DFT results

compound	case	method	remark	ΔE_rxn for the ligand-uptake step [eV]
(110) facet of CuBr	reaction Cu(CO)* + CO(g) → Cu(CO)2* at a top Cu atom (originally bonded to 3 Br), 1.78 nm^2 surface supercell	RPBE//r2SCAN+rVV10	not checked against measurements; a state may be metastable; the whole slab distorted, so it may not be the real surface	-0.37
(101̄4) facet of MnCl₂	reaction Mn(CH3CN)* + CH3CN(g) → Mn(CH3CN)2* at a top Mn atom (originally bonded to 5 Cl), 1.58 nm^2 surface supercell	r2SCAN+rVV10	not checked against measurements; a state may be metastable	-0.61
fluorine-terminated rutile SnO₂(110) at 9.3 F nm⁻²	reaction Sn(HCOO)3* + F* + HCOOH(g) → Sn(HCOO)4* + HF(g) at a top Sn atom (originally bonded to 5 O and 1 F), 1.29 nm^2 surface supercell	ωB97M-V//r2SCAN+rVV10	not checked against measurements; a state may be metastable; sensitive to the slab's thickness	1.44
bare CaO(100)	reaction Ca(HCOO)* + HCOOH(g) → Ca(HCOO)2* + H* (on O) at a top Ca atom (originally bonded to 5 O), 1.37 nm² cell	rev-vdW-DF2//r2SCAN+rVV10	not checked against measurements; a state may be metastable	-1.76
bare bixbyite In₂O₃(111) surface	reaction In(OiPr)* + iPrOH(g) → In(OiPr)2* + H* (on O) at a top In atom (originally bonded to 5 O), 1.78 nm^2 surface supercell	rev-vdW-DF2//r2SCAN+rVV10	not checked against measurements; a state may be metastable	-0.79
HfF4(100)	reaction Hf* + F* + H2O(g) → Hf(OH)* + HF(g) at a top Hf atom (originally bonded to 6 F), 1.52 nm² cell	HSE06-D3(BJ)//r2SCAN+rVV10	not checked against measurements	0.15
amorphous AlF3	reaction Al(py)* + pyridine(g) → Al(py)2* (py = pyridine) at a top Al atom (originally bonded to 5 F), 1.39 nm² cell	ωB97M-V//r2SCAN+rVV10	not checked against measurements; a state may be metastable; one site of one small amorphous model	-1.66
fivefold site of FeF₃(011̄2)	reaction Fe* + F* + Al(CH3)3(g) → Fe(CH3)* + AlF(CH3)2(g) at a top Fe atom (originally bonded to 5 F), 1.33 nm^2 surface supercell	r2SCAN+rVV10	not checked against measurements; its electronic state is in doubt	-0.69
β-ZrF₄(100) plus one ZrF₄ formula unit	reaction Zr* + F* + SiH4(g) → ZrH* + SiH3F(g) at the added Zr atom (originally bonded to 6 F), 1.54 nm^2 surface supercell	HSE06-D3(BJ)//r2SCAN+rVV10	not checked against measurements	1.03
GaN (0001) slab carrying 0.75 F per top Ga	reaction GaBr2* + F* + HBr(g) → GaBr3* + HF(g) at a top Ga atom (originally bonded to 3 N and 3 F), 1.40 nm^2 surface supercell	HSE06-D3(BJ)//r2SCAN+rVV10	not checked against measurements; a state may be metastable; the polar slab has an unscreened field	-0.76
(001) facet of CuCl₂	reaction Cu(CNCH3)* + CNCH3(g) → Cu(CNCH3)2* at a top Cu atom (originally bonded to 4 Cl), 1.67 nm^2 surface supercell	rev-vdW-DF2//r2SCAN+rVV10	not checked against measurements; a lower magnetic state may exist; a state may be metastable; a structure isn't fully relaxed; another spin state is close in energy; includes a change of distant moments; its electronic state is in doubt	-0.28
CrF3(01-12) at its fivefold site	reaction Cr(CH3)2* + F* + CH4(g) → Cr(CH3)3* + HF(g) at a top Cr atom (originally bonded to 5 F), 1.27 nm² cell	HSE06-D3(BJ)//r2SCAN+rVV10	not checked against measurements; a state may be metastable; includes a rearrangement of the surface	3.52
fluorinated monoclinic ZrO2(-111), with 18.0 F per nm²	reaction Zr* + F* + CH3OH(g) → Zr(OCH3)* + HF(g) at a top Zr atom (originally bonded to 6 F; already out on the surface, 6.4 Å from its lattice site), in a rebuilt form of the surface, 1.33 nm² cell	HSE06-D3(BJ)//r2SCAN+rVV10	not checked against measurements; includes a rearrangement of the surface; the surface has many rebuilt forms, and lower ones may exist; the surface is metastable, as it has a lower form	0.30
clean (100) surface of MgO	reaction Mg(SCH3)* + CH3SH(g) → Mg(SCH3)2* + H* (on O) at a top Mg atom (originally bonded to 5 O), 1.41 nm^2 surface supercell	ωB97M-V//r2SCAN+rVV10	not checked against measurements; a state may be metastable	-0.19
GaF₃(011̄2) carrying one additional GaF₃ formula unit	reaction Ga(OCH3)* + F* + CH3OH(g) → Ga(OCH3)2* + HF(g) at the added Ga atom (originally bonded to 6 F), 2.01 nm^2 surface supercell	HSE06-D3(BJ)//r2SCAN+rVV10	not checked against measurements; a state may be metastable	-0.22
β-PbF₂(111) surface	reaction PbH* + F* + H2(g) → PbH2* + HF(g) at a top Pb atom (originally bonded to 7 F), 1.35 nm^2 surface supercell	rev-vdW-DF2//r2SCAN+rVV10	not checked against measurements; a state may be metastable; may include a rearrangement of the surface	1.42